With r²SCAN, we obtain for tetragonal InLaOY₂ (No. 123) (at the lattice parameters of Y₂ScInO) a ρλ along the c-axis of 20.12 10⁻¹⁶ Ω m².
With HSE06, we obtain for CdPbTeO6 (P312) a V/N of 13.5 Å³ per atom.
Calculations on trigonal I₆VZr (No. 162) (under 4 GPa pressure) with r2SCAN+D3(BJ) (remark: not the ground state) yield a frequency of the lowest Γ-point optical mode (negative values denote imaginary frequencies) of 66.41 cm^-1.
Calculations on Mg3Cd3Zn2O8 (P4mm) with PBEsol yield a V/N of 11.0 Å³ per atom.
With HSE06+BSE, we obtain for tetragonal Rb₂ZnF₄ (rubidium tetrafluorozincate) (No. 139) (at the lattice parameters of Rb₂CdF₄) a binding energy of the lowest zero-momentum exciton of 2.342 eV, a photon energy of the first optically allowed exciton resonance of 5.566 eV and a n(589 nm) with excitonic effects of 1.488.
Calculations on Ta2Ni4Al5Ge (I4/mmm) with PBEsol yield a polycrystalline longitudinal sound velocity of 5.734 km s⁻¹, a S-wave velocity of the polycrystalline material of 3.047 km s⁻¹ and a Debye temperature from elastic constants of 428.1 K.
With HSE06, we obtain for Ru2IrCuAl2 (F222) a frequency of the lowest Γ-point optical mode (negative values denote imaginary frequencies) of -115.6 cm^-1.
Calculations on monoclinic MoTa₃W₂ (No. 10) with HISS yield a N(E) within ~0.2 eV of EF of 0.545 states/eV per atom.
Calculations on MgCd4S3Te2 (I-4m2) with PBEsol yield a C33 of 59.30 GPa, a C44 of 19.01 GPa, a Hill-averaged Poisson ratio of 0.368, a polycrystalline longitudinal sound velocity of 3.787 km s⁻¹, a S-wave velocity of the polycrystalline material of 1.731 km s⁻¹ and a Debye temperature from elastic constants of 191.3 K.
With LDA, we obtain for orthorhombic AlBN₂ (No. 26) a V/N of 7.9 Å³ per atom.
With WC, we obtain for MgZnRh2N2 (P4/mmm) a formation enthalpy of -0.26 eV atom⁻¹.
Calculations on rhombohedral AsCaClSr (No. 160) with PET-OMat-S (machine-learned potential) yield a G_Hill of 13.38 GPa, a VRH Young's modulus of 34.76 GPa, a C11 of 58.68 GPa, a C12 of 22.67 GPa, a C13 of 14.71 GPa and a C33 of 43.28 GPa.
With HSE06+BSE, we obtain for CaBr2 (Fm-3m) a n(589 nm) with excitonic effects of 2.089.
With HSE06, we obtain for Ti5Ga (Cmmm) (+3% uniaxial strain along [001], other dimensions held) a calculated band-gap energy of 0.00 eV.
Calculations on tetragonal Al₂As₂GaSb (No. 119) (under 6 GPa pressure) with RS-DDH yield a calculated band-gap energy of 1.55 eV.
With r²SCAN, we obtain for triclinic AlInLi₂S₃Se (No. 1) ((001) biaxial strain, ε = -1.6%) a frequency of the lowest Γ-point optical mode (negative values denote imaginary frequencies) of 88.27 cm^-1.
Calculations on orthorhombic Ba₂Ge₄Pt₂SbSn (No. 38) with r²SCAN yield a N(E) within ~0.2 eV of EF of 0.342 states/eV per atom.
Calculations on tetragonal LiRu₃Si₂ (No. 123) (at the lattice parameters of Ru₃ZnSi₂) with HSE06 yield a calculated band-gap energy of 0.00 eV.
With optB86b-vdW, we obtain for CaCuO2 (P4/mmm) (-0.8% biaxial strain in the (110) plane) a V/N of 11.5 Å³ per atom.
With r²SCAN, we obtain for tetragonal C₃GeSi₄ (No. 121) (under uniaxial strain of -0.5% in the [110] direction) a frequency of the lowest Γ-point optical mode (negative values denote imaginary frequencies) of 226.1 cm^-1.
With PBEsol, we obtain for tetragonal AgAlSn₂Sr (No. 119) a N(E) within ~0.2 eV of EF of 0.391 states/eV per atom, an orientationally averaged unscreened plasma frequency of 3.561 eV, an in-plane Drude plasma frequency of 3.838 eV, an intraband plasma frequency ωp (E ∥ c) of 2.929 eV, a direction-averaged ρλ of 24.45 10⁻¹⁶ Ω m² and a ρ0λ within the basal plane of 21.75 10⁻¹⁶ Ω m².
With PET-OMat-S (machine-learned potential), we obtain for rhombohedral AlC₂CsO₆ (No. 148) a frequency of the lowest Γ-point optical mode (negative values denote imaginary frequencies) of 64.38 cm^-1, a mean κ_lat (T = 300 K) of 2.898 W/m-K, a lattice contribution to the thermal conductivity normal to the c axis at room temperature of 3.584 W/m-K, a lattice thermal conductivity parallel to c (300 K) of 1.526 W/m-K and a mean phonon thermal conductivity κph at room temperature, excluding phonon-isotope scattering of 2.903 W/m-K.
With r²SCAN, we obtain for trigonal At₃CsRb₂ (No. 164) ((0001) biaxial strain, ε = +1%) a V/N of 57.6 Å³ per atom.
With TM, we obtain for orthorhombic ordered AlP₀.₅As₀.₅ (No. 26) a calculated band-gap energy of 1.73 eV.